Simulation summary

crystal  system  method  remark  result
protolytic elimination of HCl from BCl3 + HBr to form BBrCl2 in the gas phase  -  r²SCAN-D4//ωB97X-D3(BJ)  -  Δ_rH(298 K) 12.0 kJ mol⁻¹
metathesis reaction GeH3CH3 + Al(CH3)3 → GeH2(CH3)2 + AlH(CH3)2 in the gas phase  -  PW6B95-D3(BJ)//ωB97X-D3(BJ)  not checked against measurements  Δ_rH(298 K) 14.9 kJ mol⁻¹
protolytic elimination of HI from MoH(O)2I + H2 to form MoH2(O)2 in the gas phase  -  CCSD(T)//ωB97X-D3(BJ)  the same calculation in ωB97M-V missed its lab check on transition metals' reaction enthalpies  Δ_rH(298 K) 145.5 kJ mol⁻¹
gas-phase reaction Ir(hfac)(CO) + CH4 → IrH(hfac)(CH3)(CO)  hfac: hexafluoroacetylacetonate  ωB97M-V//ωB97X-D3(BJ)  this method missed its lab check on transition metals' reaction enthalpies  Δ_rH(298 K) -126.5 kJ mol⁻¹; Gibbs free energy change for the reaction at 100 °C and 1 bar -76.4 kJ mol⁻¹; Gibbs free energy change for the reaction at 200 °C and 1 bar -62.8 kJ mol⁻¹; Gibbs free energy change for the reaction at 300 °C and 1 bar -49.4 kJ mol⁻¹; Gibbs free energy change for the reaction at 400 °C and 1 bar -36.2 kJ mol⁻¹
Nb(CH3O)5 + CH3 → Nb(CH3O)4(HCHO) + CH4 (abstraction, gas phase)  -  PBE0-D3(BJ)//ωB97X-D3(BJ)  the same calculation in ωB97M-V missed its lab check on transition metals' reaction enthalpies  Δ_rH(298 K) -56.5 kJ mol⁻¹
gas-phase oxidative addition Ir(EtCp)(CO) + SiH2Cl2 → Ir(SiH2Cl)(EtCp)Cl(CO)  -  PW6B95-D3(BJ)//ωB97X-D3(BJ)  the same calculation in ωB97M-V missed its lab check on transition metals' reaction enthalpies; strong spin-orbit coupling is left out  Δ_rH(298 K) -223.7 kJ mol⁻¹
the gas-phase protolysis Ta(CH3)3Cl2 + HCOOH → Ta(HCOO)(CH3)2Cl2 + CH4  -  PBE0-D3(BJ)//ωB97X-D3(BJ)  the same calculation in ωB97M-V missed its lab check on transition metals' reaction enthalpies  Δ_rH(298 K) -135.7 kJ mol⁻¹
vapor-phase H2S addition to MoO2Br2 producing MoO(OH)(SH)Br2  -  PW6B95-D3(BJ)//ωB97X-D3(BJ)  not checked against measurements  Δ_rH(298 K) 17.6 kJ mol⁻¹
protolytic elimination of HF from RuHF4 + H2 to form RuH2F3 in the gas phase  -  PW6B95-D3(BJ)//ωB97X-D3(BJ)  the same calculation in ωB97M-V missed its lab check on transition metals' reaction enthalpies; a species has a lower, rearranged form; a species is a high-lying doublet, not what would really form  Δ_rH(298 K) 82.0 kJ mol⁻¹
protolysis CoCl2 + (CH3)2NNH2 → Co(CH3N(CH3)NH)Cl + HCl (gas phase)  -  PBE0-D3(BJ)//ωB97X-D3(BJ)  the same calculation in ωB97M-V missed its lab check on transition metals' reaction enthalpies  Δ_rH(298 K) 60.8 kJ mol⁻¹
metathesis reaction Ru(CH3)F4 + Al(CH3)3 → Ru(CH3)2F3 + Al(CH3)2F in the gas phase  -  r²SCAN-D4//ωB97X-D3(BJ)  not checked against measurements  Δ_rH(298 K) -128.6 kJ mol⁻¹
the gas-phase ligand exchange WH2Cl3 + BH3 → WH3Cl2 + BH2Cl  -  ωB97M-V//ωB97X-D3(BJ)  not checked against measurements; a structure keeps a stray imaginary mode; strong spin-orbit coupling is left out  Δ_rH(298 K) 2.8 kJ mol⁻¹; Gibbs free energy change for the reaction at 100 °C and 1 bar 0.7 kJ mol⁻¹; Gibbs free energy change for the reaction at 200 °C and 1 bar -0.4 kJ mol⁻¹; Gibbs free energy change for the reaction at 300 °C and 1 bar -1.6 kJ mol⁻¹; Gibbs free energy change for the reaction at 400 °C and 1 bar -2.8 kJ mol⁻¹
gas-phase protolysis Pt(MeCp)(CH3)3 + CH3SH → Pt(CH3S)(CH3)3 + MeCpH  MeCpH: 1-methylcyclopentadiene  r²SCAN-D4//ωB97X-D3(BJ)  the same calculation in ωB97M-V missed its lab check on transition metals' reaction enthalpies  Δ_rH(298 K) 64.3 kJ mol⁻¹
gas-phase protonolysis MoOF4 + CH3CH(CH3)OH → MoO(CH3CH(CH3)O)F3 + HF  -  PW6B95-D3(BJ)//ωB97X-D3(BJ)  the same calculation in ωB97M-V missed its lab check on transition metals' reaction enthalpies  Δ_rH(298 K) -17.6 kJ mol⁻¹
the gas-phase protolysis Al(OH)Cl2 + H2O → Al(OH)2Cl + HCl  -  PBE0-D3(BJ)//ωB97X-D3(BJ)  -  Δ_rH(298 K) 22.0 kJ mol⁻¹
protolysis reaction InF3(g) + CH3CH(CH3)OH(g) → In(CH3CH(CH3)O)F2(g) + HF(g)  -  r²SCAN-D4//ωB97X-D3(BJ)  -  Δ_rH(298 K) 9.7 kJ mol⁻¹
metathesis reaction CuI + SiH(CH3)3 → CuH + SiI(CH3)3 in the gas phase  -  PBE0-D3(BJ)//ωB97X-D3(BJ)  not checked against measurements  Δ_rH(298 K) 60.7 kJ mol⁻¹
gas-phase abstraction Rh(EtCp)(cod) + H → Rh(cyclo[C(CH2CH2)CHCHCHCH])(cod) + H2  cod: 1,5-cyclooctadiene  PBE0-D3(BJ)//ωB97X-D3(BJ)  the same calculation in ωB97M-V missed its lab check on transition metals' reaction enthalpies  Δ_rH(298 K) -6.3 kJ mol⁻¹
homogeneous gas reaction TiI4 + GeH2 → Ti(GeH2I)I3 (bond insertion)  -  CCSD(T)//ωB97X-D3(BJ)  the same calculation in ωB97M-V missed its lab check on transition metals' reaction enthalpies; a species has a lower, rearranged form  Δ_rH(298 K) -112.4 kJ mol⁻¹
the gas-phase abstraction Ru(C2H5)Cp(CO)2 + F → Ru(C2H4)Cp(CO)2 + HF  -  PBE0-D3(BJ)//ωB97X-D3(BJ)  the same calculation in ωB97M-V missed its lab check on transition metals' reaction enthalpies  Δ_rH(298 K) -181.3 kJ mol⁻¹
protolytic elimination of CH4 from Pt(CH3)Cl(CO)2 + HCl to form PtCl2(CO)2 in the gas phase  -  r²SCAN-D4//ωB97X-D3(BJ)  the same calculation in ωB97M-V missed its lab check on transition metals' reaction enthalpies  Δ_rH(298 K) -72.2 kJ mol⁻¹
the gas-phase oxidative addition Ru(C2H5)Cp(CO) + HBr → RuH(C2H5)CpBr(CO)  -  r²SCAN-D4//ωB97X-D3(BJ)  the same calculation in ωB97M-V missed its lab check on transition metals' reaction enthalpies; a species has a lower, rearranged form  Δ_rH(298 K) -75.1 kJ mol⁻¹
the gas-phase ligand exchange Ru(CH2CHCH2)2(cod) + AlCl3 → Ru(CH2CHCH2)(cod)Cl + Al(CH2CHCH2)Cl2  cod: 1,5-cyclooctadiene  ωB97M-V//ωB97X-D3(BJ)  not checked against measurements  Δ_rH(298 K) 126.9 kJ mol⁻¹; Gibbs free energy change for the reaction at 100 °C and 1 bar 104.5 kJ mol⁻¹; Gibbs free energy change for the reaction at 200 °C and 1 bar 99.2 kJ mol⁻¹; Gibbs free energy change for the reaction at 300 °C and 1 bar 94.0 kJ mol⁻¹; Gibbs free energy change for the reaction at 400 °C and 1 bar 88.8 kJ mol⁻¹
metathesis reaction MoBr4 + Al(CH3)3 → Mo(CH3)Br3 + Al(CH3)2Br in the gas phase  -  PW6B95-D3(BJ)//ωB97X-D3(BJ)  not checked against measurements  Δ_rH(298 K) -44.7 kJ mol⁻¹